DFT results

PtNi2Al3 in P-3m1 by TM (remark: doubtful: it includes the strain energy of another functional's geometry) → ΔE_f -0.73 eV per atom
hexagonal VGe2 in P6222 by PET-OMat-S (machine-learned potential) → ΔE_f -0.16 eV per atom
cubic Mg8SiSn3 in Pm-3m by OFR2 (remark: doubtful: it includes the strain energy of another functional's geometry) → ΔE_f -0.21 eV per atom
orthorhombic WSi3O8 in C222 by r²SCAN → ΔE_f -2.36 eV per atom
tetragonal GaGe2Bi in I-42d by TM (remark: doubtful: it includes the strain energy of another functional's geometry) → ΔE_f 0.16 eV per atom
tetragonal InIrY2 in P4/mmm by vdW-DF3-opt1 (remark: doubtful: it includes the strain energy of another functional's geometry) → ΔE_f -0.71 eV per atom
orthorhombic Hf4Cu2YLaN8 in Amm2 by PET-OMAD-S (machine-learned potential) → ΔE_f -1.43 eV per atom
RbNa2TaSe4 in I-42m by LDA (remark: doubtful: it includes the strain energy of another functional's geometry) → ΔE_f -0.96 eV per atom